| Crystal | Space group | System | Method | Remark | Defect formation enthalpy ΔHf [eV] |
|---|---|---|---|---|---|
| Ta3Mo | Fm-3m | neutral Mo vacancy, 32-atom cell, Ta-rich | MS0 | - | 3.5 |
| Ag₇Au₄ | P-6m2 | V(Au)⁰ (10-fold site), 33-atom supercell, Au-rich conditions | HSE06 | doubtful: it includes the strain energy of another functional's geometry | 0.7 |
| Cu₂Pt₉W | P4/mmm | V(Pt)⁰ (site 1 of 4), 48-atom host supercell, chemical potentials taken from the elemental phases | r2SCAN | - | 1.2 |
| Ga₇Ag | Fm-3m | Hᵢ⁰, 32-atom supercell, Ag-rich conditions | r2SCAN | doubtful: it includes the strain energy of another functional's geometry | 0.8 |
| GaRuSc | P-62m | V(Sc)⁰, 27-atom host supercell, chemical potentials taken from the elemental phases | rev-vdW-DF2 | doubtful: it includes the strain energy of another functional's geometry | 3.2 |
| MoTa₃Si₂ | Fmm2 | Si(Mo)⁰, 36-atom host supercell, chemical potentials taken from the elemental phases | BEEF-vdW | doubtful: it includes the strain energy of another functional's geometry | 1.7 |
| Zn₃CdS₃Se | Amm2 | V(S)⁰ (next to 1 Cd and 3 Zn), 32-atom host supercell, chemical potentials taken from the elemental phases | HSE06 | doubtful: it includes the strain energy of another functional's geometry | 2.9 |
| Au₄Ca₃Ge₂ | C2/m | V(Au)⁰ (9-fold site), 36-atom host supercell, chemical potentials taken from the elemental phases | rMS-RPBEl | doubtful: it includes the strain energy of another functional's geometry | 1.5 |
| Ga₂CoFe | P4/mmm | V(Fe)⁰, 32-atom host supercell, chemical potentials taken from the elemental phases | PET-OMat-S (machine-learned potential) | - | 0.2 |
| CuLaBaS₂Se | Cmcm | Cu(S)⁰, 36-atom host supercell, chemical potentials taken from the elemental phases | PET-MAD-S 1.6 (machine-learned potential) | - | 4.8 |
| Mg5Y6Bi | Immm | neutral Bi-on-Mg antisite (site 1 of 3), 24-atom cell, from the pure elements | PET-OMAD-S (machine-learned potential) | - | -1.5 |
| Co₃VZr₂ | R-3m | neutral vanadium antisite on the Zr site, 24-atom host supercell, chemical potentials taken from the elemental phases | PET-OMat-S (machine-learned potential) | - | 0.8 |
| PtSnZr₂Se₈ | P3m1 | Pt(Zr)⁰ (site 1 of 2), 36-atom host supercell, chemical potentials taken from the elemental phases | rev-vdW-DF2 | doubtful: it includes the strain energy of another functional's geometry | 3.8 |
| ScInN2 | Pmc21 | neutral Sc interstitial, 32-atom cell, from the pure elements | PET-OMat-S (machine-learned potential) | - | 1.1 |
| Sc2SnAs | R-3m | neutral Sc-on-As antisite, 28-atom cell, from the pure elements | r²SCAN+SOC | - | 6.2 |
| PdHfSi | Pnma | Pdᵢ⁰, 24-atom host supercell, chemical potentials taken from the elemental phases | PBEsol | - | 4.4 |
| Si₅CGe₄ | I-4 | Si(Ge)⁰, 40-atom host supercell, chemical potentials taken from the elemental phases | optPBE-vdW | doubtful: it includes the strain energy of another functional's geometry | -0.1 |
| La2AuGe | P4/mmm | neutral La-on-Au antisite, 32-atom cell, from the pure elements | PBEsol | - | 2.0 |
| Ti6Ga2O | Fm-3m | neutral O interstitial, 36-atom cell, from the pure elements | r²SCAN+D3(BJ) | - | -3.1 |
| Pt₂Ta₂Se₅Te₃ | P3m1 | Liᵢ⁰, 36-atom host supercell, chemical potentials taken from the elemental phases | HSE06+D3(BJ) | doubtful: it includes the strain energy of another functional's geometry | -1.6 |
| MnCuYGe₂ | I-4m2 | Ge(Cu)⁰, 25-atom host supercell, chemical potentials taken from the elemental phases | r²SCAN+rVV10 | doubtful: it includes the strain energy of another functional's geometry | 1.1 |
| InMnHfS₃ | Cmcm | V(In)⁰, 36-atom host supercell, chemical potentials taken from the elemental phases | vdW-DF2 | not the ground state; doubtful: it includes the strain energy of another functional's geometry | -0.2 |
| Al₇Cu | P1 | Cu(Al)⁰ (next to 12 Al), 32-atom supercell, Al-rich conditions | LDA | doubtful: it includes the strain energy of another functional's geometry | 0.0 |
| CrTi₃N₄ | R-3m | Ti(Cr)⁰, 32-atom host supercell, chemical potentials taken from the elemental phases | SevenNet-0 (machine-learned potential) | - | -3.0 |
| NbTaAsP | Pc | V(As)⁰ (site 2 of 2), 32-atom host supercell, chemical potentials taken from the elemental phases | PET-OMAD-S+D3(BJ) (machine-learned potential) | - | 4.1 |
| TaHfSe₃Te | P3m1 | Ta(Hf)⁰, 24-atom host supercell, chemical potentials taken from the elemental phases | HSE06+D3(BJ) | doubtful: it includes the strain energy of another functional's geometry | 2.3 |
| Al₆Y | P4/nbm | Oᵢ⁰, 28-atom supercell, Al-rich conditions | SevenNet-0 (machine-learned potential) | - | -3.4 |
| Zr5Sn3S | P63/mcm | neutral Sn interstitial, 36-atom cell, from the pure elements | N12 | doubtful: it includes the strain energy of another functional's geometry | 4.5 |
| ZrHfGe₂As₂ | P4mm | Xeᵢ⁰, 24-atom host supercell, chemical potentials taken from the elemental phases | SevenNet-l3i5 (machine-learned potential) | - | 8.6 |
| Zn₃CdMg₂S₆ | Cm | V(S)⁰ (next to 4 Zn), 24-atom host supercell, chemical potentials taken from the elemental phases | PBEsol | doubtful: it relaxed to a cell whose proportions differ from the given one's by over 8% | 3.9 |
| half-Heusler IrNbGe | - | V(Ge)⁰, 48-atom host supercell, chemical potentials taken from the elemental phases | GAM | - | 4.4 |
| NiNbBaAs₂ | I-4m2 | Niᵢ⁰, 25-atom host supercell, chemical potentials taken from the elemental phases | MACE-MPA-0 (machine-learned potential) | - | 0.1 |